DFT-PBE run on Sn2HfTiO6 (space group Pmm2) finished: density = 6.642 g/cm³, mean distance to the nearest neighbour = 2.012 Å, lattice constant a = 3.980 Å, lattice constant b = 7.882 Å, lattice constant c = 4.462 Å, mean distance from the Sn site to its 4 nearest neighbours = 2.421 Å
DFT-PBEsol run on ordered Sc₀.₇₅Ga₀.₂₅N (space group Pmmm) finished: density = 5.025 g/cm³, mean distance to the nearest neighbour = 2.188 Å, lattice constant a = 3.124 Å, lattice constant b = 4.451 Å, lattice constant c = 6.194 Å, mean distance from the Ga site to its 6 nearest neighbours = 2.190 Å
DFT-PBE run on Ba2CuTe3 (space group P-6) finished: density = 4.045 g/cm³, mean distance to the nearest neighbour = 2.822 Å, lattice constant a = 8.065 Å, lattice constant c = 5.254 Å, mean distance from the Te site to its first shell of neighbours = 2.518 Å
DFT-PBEsol run on GeBiSbS4 (space group I-4m2) finished: density = 5.468 g/cm³, mean distance to the nearest neighbour = 2.703 Å, lattice constant a = 5.481 Å, lattice constant c = 10.75 Å, mean distance from the S site to its first shell of neighbours = 2.734 Å
DFT-r2SCAN run on NbTaK₂O₆ (space group C2) finished: density = 4.696 g/cm³, mean distance to the nearest neighbour = 2.101 Å, lattice constant a = 5.278 Å, lattice constant b = 9.685 Å, lattice constant c = 6.302 Å, β of the conventional cell = 100.3 °
DFT-PBE run on Hf3TiO8 (space group P-4m2) finished: density = 8.979 g/cm³, mean distance to the nearest neighbour = 2.024 Å, lattice constant a = 3.548 Å, lattice constant c = 10.45 Å, mean distance from the Ti site to its 4 nearest neighbours = 1.988 Å
DFT-PBE run on PbGe (space group F-43m) finished: density = 6.929 g/cm³, mean distance to the nearest neighbour = 2.793 Å, lattice constant a = 6.449 Å, mean distance from the Pb site to its 4 nearest neighbours = 2.793 Å
DFT-PBE run on cubic barium titanate (space group Pm-3m), (001) in-plane biaxial strain of -1.2% finished: density = 5.992 g/cm³, mean distance to the nearest neighbour = 2.166 Å, shortest distance from O to its first shell of neighbours = 1.992 Å, longest distance from O to its first shell of neighbours = 2.035 Å, strain normal to the (001) plane = 0.910 %; vs experimental value: unstrained BaTiO3 (cubic, Pm-3m): density 6.017 g/cm³ (above 393 K)
DFT-PBE run on CSi2O6 (space group C2) finished: density = 2.833 g/cm³, mean distance to the nearest neighbour = 1.495 Å, lattice constant a = 7.672 Å, lattice constant b = 4.881 Å, lattice constant c = 5.142 Å, β of the conventional cell = 91.04 °
DFT-PBE run on AlGa₂In₂N₅ (space group I-4m2) finished: density = 5.900 g/cm³, mean distance to the nearest neighbour = 2.021 Å
DFT-PBE run on Pd₃CoSi₄ (space group Pm) finished: density = 7.183 g/cm³, mean distance to the nearest neighbour = 2.376 Å, lattice constant a = 5.538 Å, lattice constant b = 3.359 Å, lattice constant c = 6.096 Å, β of the conventional cell = 90.34 °
DFT-PBEsol run on ordered Hf₀.₆Zr₀.₄N (space group R-3m) finished: density = 11.35 g/cm³, mean distance to the nearest neighbour = 2.240 Å, lattice constant a = 3.192 Å, lattice constant c = 39.19 Å, mean distance from the Zr site to its 6 nearest neighbours = 2.294 Å
rev-vdW-DF2 run on TaW₃Se₆Te₂ (space group P-6m2) finished: density = 9.189 g/cm³, mean distance to the nearest neighbour = 2.595 Å, lattice constant a = 3.398 Å, lattice constant c = 26.41 Å, mean distance from the Ta site to its 6 nearest neighbours = 2.595 Å
DFT-PBE run on B2 nickel monoaluminide (space group Pm-3m) finished: density = 5.882 g/cm³, mean distance to the nearest neighbour = 2.504 Å, lattice constant a = 2.892 Å, shortest distance from Ni to another atom = 2.504 Å; vs experimental value: density 5.86 g/cm³, a = 2.88 Å (CsCl type, 298 K)
DFT-PBE run on BaSrHfTiO6 (space group F-43m) finished: density = 6.708 g/cm³, mean distance to the nearest neighbour = 2.176 Å, lattice constant a = 8.153 Å, mean distance from the Ti site to its 6 nearest neighbours = 1.986 Å
PBE+D3(BJ) run on HfSnVTe6 (space group P3m1) finished: density = 7.380 g/cm³, mean distance to the nearest neighbour = 2.839 Å, lattice constant a = 3.905 Å, lattice constant c = 18.97 Å, mean distance from the Sn site to its 6 nearest neighbours = 2.913 Å
DFT-PBE run on TaAl5 (space group P6322) finished: density = 5.354 g/cm³, mean distance to the nearest neighbour = 2.802 Å, lattice constant a = 5.009 Å, lattice constant c = 9.018 Å, mean distance from the Ta site to its 12 nearest neighbours = 2.845 Å
rev-vdW-DF2 run on In₂PbS₂Te₂ (space group R3m) finished: density = 6.435 g/cm³, mean distance to the nearest neighbour = 2.828 Å, lattice constant a = 3.883 Å, lattice constant c = 44.84 Å, mean distance from the In site to its first shell of neighbours = 2.908 Å
DFT-PBE run on MoVN₂ (space group R-3m) (remark: doubtful) finished: density = 7.696 g/cm³, mean distance to the nearest neighbour = 2.088 Å, lattice constant a = 2.937 Å, lattice constant c = 15.15 Å, mean distance from the V site to its 6 nearest neighbours = 2.060 Å
DFT-PBEsol run on BAlAsBi (space group P3m1) finished: density = 6.630 g/cm³, mean distance to the nearest neighbour = 2.278 Å, lattice constant a = 3.339 Å, lattice constant c = 8.345 Å, mean distance from the Bi site to its 4 nearest neighbours = 3.088 Å
r2SCAN+rVV10 run on germanane (germanium monohydride) (space group P-3m1) finished: density = 3.595 g/cm³, mean distance to the nearest neighbour = 1.535 Å, lattice constant a = 4.011 Å, mean distance from the Ge site to its first shell of neighbours = 1.535 Å
rev-vdW-DF2 run on In₂B₂N₃P (space group Pmm2) finished: density = 4.642 g/cm³, mean distance to the nearest neighbour = 1.713 Å, lattice constant a = 2.624 Å, lattice constant b = 5.518 Å, lattice constant c = 8.011 Å, mean distance from the In site to its first shell of neighbours = 2.210 Å
DFT-r2SCAN run on Zn₃Ag₃Ge₂ (space group Pmm2) finished: density = 8.344 g/cm³, mean distance to the nearest neighbour = 2.776 Å, lattice constant a = 4.595 Å, lattice constant b = 5.799 Å, lattice constant c = 4.968 Å, mean distance from the Ge site to its 12 nearest neighbours = 2.866 Å
DFT-PBEsol run on InScYN₃ (space group P-3m1), P-3m1 chemical order, 33% hetero-pairs finished: density = 6.371 g/cm³, mean distance to the nearest neighbour = 2.308 Å, lattice constant a = 3.319 Å, lattice constant c = 15.89 Å
rev-vdW-DF2 run on Hf₂TiS₃Se₃ (space group P3m1) finished: density = 6.085 g/cm³, mean distance to the nearest neighbour = 2.548 Å, lattice constant a = 3.610 Å, lattice constant c = 17.84 Å, mean distance from the Hf site to its 6 nearest neighbours = 2.595 Å
DFT-r2SCAN run on Cd4SnS3Te2 (space group I4mm) finished: density = 6.188 g/cm³, mean distance to the nearest neighbour = 2.672 Å, lattice constant a = 4.161 Å, lattice constant c = 28.51 Å, mean distance from the Cd site to its 6 nearest neighbours = 2.899 Å
DFT-PBEsol run on ZnAgLuP₂ (space group P3m1) finished: density = 7.523 g/cm³, mean distance to the nearest neighbour = 2.525 Å, lattice constant a = 4.002 Å, lattice constant c = 6.527 Å, mean distance from the Lu site to its 12 nearest neighbours = 3.063 Å
DFT-PBEsol run on AlCdAgSc (space group F-43m) finished: density = 6.616 g/cm³, mean distance to the nearest neighbour = 2.877 Å, lattice constant a = 6.645 Å, mean distance from the Ag site to its 8 nearest neighbours = 2.877 Å
DFT-PBE run on Zr₂HfGeO₈ (space group Imm2) finished: density = 6.395 g/cm³, mean distance to the nearest neighbour = 2.000 Å, lattice constant a = 6.769 Å, lattice constant b = 6.770 Å, lattice constant c = 6.364 Å, mean distance from the Zr site to its 6 nearest neighbours = 2.105 Å
DFT-PBEsol run on Cs2LiInCl4 (space group P4mm) finished: density = 3.223 g/cm³, mean distance to the nearest neighbour = 2.866 Å, lattice constant a = 4.887 Å, lattice constant c = 11.42 Å, mean distance from the In site to its 5 nearest neighbours = 3.059 Å
DFT-PBE run on ordered MnS₀.₅Se₀.₅ (space group P2₁/m) finished: density = 5.037 g/cm³, mean distance to the nearest neighbour = 2.595 Å, lattice constant a = 6.420 Å, lattice constant b = 3.725 Å, lattice constant c = 6.468 Å, β of the conventional cell = 109.7 °
DFT (LDA) run on ZnAl (space group P4/mmm) finished: density = 5.005 g/cm³, mean distance to the nearest neighbour = 2.593 Å, lattice constant a = 3.438 Å, lattice constant c = 2.593 Å, mean distance from the Al site to its 14 nearest neighbours = 2.927 Å